{"formula": "Hg3SeS2", "sg": "#136", "xc": "r2SCAN with spin-orbit coupling", "signed inversion gap at the r2SCAN level (positive if normal, negative if inverted) [eV]": -0.19}
{"formula": "Sn(NH3)ICl", "sg": "P1", "xc": "r2SCAN+rVV10", "theoretical lowest direct bandgap [eV]": 3.07}
{"formula": "TaNbC2", "sg": "#166", "case": "(10-14) surface plane", "xc": "r2SCAN meta-GGA", "work function [eV]": 3.62}
{"formula": "YTc2", "sg": "#58", "xc": "r2SCAN meta-GGA", "modulus of rigidity [GPa]": 24, "Young's modulus (Y) [GPa]": 68}
{"formula": "Cu4Mn13Al11Te32", "sg": "#81", "xc": "r2SCAN+rVV10", "modulus of rigidity [GPa]": 15, "Young's modulus (Y) [GPa]": 40}
{"formula": "Be2B2O5", "sg": "#4", "case": "temperature: 300", "xc": "Boltzmann equation in r2SCAN", "average lattice thermal conductivity at 300 K (r2SCAN) [W/(m·K)]": 74.3, "lattice contribution to the thermal conductivity along the least conducting axis at 300 K, calculated by solving the BTE with the r²SCAN functional [W/(m·K)]": 60.41, "ratio of κ_L in the most conductive direction to that in the least conductive at 300 K (Boltzmann transport, r²SCAN)": 1.62, "average phonon linewidth-to-frequency ratio at 300 K from the Boltzmann transport equation with r2SCAN [%]": 0.31, "r2SCAN BTE coherent share of κ_lat at 300 K [%]": 0.39}
{"formula": "strontium nickelate", "sg": "#12", "xc": "r2SCAN+U+rVV10", "modulus of rigidity [GPa]": 54, "Young's modulus (Y) [GPa]": 141}
{"formula": "YZr2Co2NiSb3", "sg": "P3m1", "case": "temperature: 300", "xc": "r2SCAN meta-GGA", "max. principal κ_L (300 K, BTE, r2SCAN) [W/(m·K)]": 12.12, "κ_L (avg., isotopically pure, 300 K, r2SCAN-BTE) [W/(m·K)]": 11.85, "fractional four-phonon contribution to the inverse lifetime of heat-carrying phonons at 300 K from Boltzmann transport theory at the r2SCAN level [%]": 5.3, "Λ_50 at 300 K (phonon BTE, r2SCAN) [nm]": 34.4, "BTE-calculated LTC along the a axis at 300 K using r2SCAN [W/(m·K)]": 12.12, "r2SCAN lattice thermal conductivity κ_L in the b direction at 300 K from the phonon Boltzmann equation [W/(m·K)]": 12.12}
{"formula": "Fe3Co2NiSi2", "sg": "#132", "xc": "r2SCAN+DMFT at 600 K with a fixed double counting", "change in resistivity ρ on lowering the assumed scattering rate from Γ to Γ/10 [%]": 4, "thermoelectric power factor S²σ of the paramagnetic phase at 600 K from DMFT [μW/(cm K²)]": 4.0, "paramagnetic DMFT electronic thermal conductivity at 600 K [W/(m·K)]": 9.8}
{"formula": "Mg5Ga6O14", "sg": "#2", "xc": "DD-RSH-CAM with spin-orbit coupling", "theoretical band gap [eV]": 6.35}
{"formula": "CdSc2O4", "sg": "#62", "xc": "DD-r2SCANH with spin-orbit coupling", "theoretical band gap [eV]": 5.11}
{"formula": "Cs2TlAs7", "sg": "#19", "xc": "HSE06 hybrid DFT", "theoretical lowest direct bandgap [eV]": 1.24}